Task: estimate the r2SCAN result for an O atom (bonded to 2 In and 2 Zn; 3.58 Å from the defect) at interstitial H (charge +1; as a hydroxyl; nearest metals Ga at 2.5 Å, Zn at 2.5 Å, Zn at 2.9 Å, In at 3.1 Å and In at 3.4 Å) in low-density non-crystalline InGaZnO₄ (mass density 5.24 g/cm³) (remark: such values missed their lab check; a learned potential made the glass).
Answer: quadrupole coupling C_Q of ¹⁷O 1.98 MHz and field-gradient asymmetry η 0.33

Task: estimate the LAK on r2SCAN geometries result for an O atom (bonded to 1 In, 1 Ga and 2 Zn; 3.90 Å from the defect) at an O vacancy holding one H (charge -1; as H on metal; the missing O was bonded to 1 Ga and 2 Zn; nearest metals Zn at 1.6 Å, Zn at 1.9 Å, Ga at 2.0 Å, Zn at 2.9 Å and Ga at 3.3 Å) in amorphous In-Ga-Zn oxide (In:Ga:Zn = 1:1:2) (remark: such values missed their lab check; a learned potential made the glass; it may ionize in a larger cell; metals trap two of the electrons, and in HSE06 such forms are almost never as stable as charge +1).
Answer: quadrupole coupling C_Q of ¹⁷O 2.53 MHz